DFT (r2SCAN) run on Li2PdIn (space group F-43m) finished: calculated density = 6.08 g cm⁻³, E_compound − E_competing phases = -54 meV/atom, E_coh per atom = 2.93 eV atom⁻¹, density of states at the Fermi level = 0.35 per eV per atom
DFT (PBEsol) run on CoFeSi (space group Pnma, #62) finished: calculated density = 7.66 g cm⁻³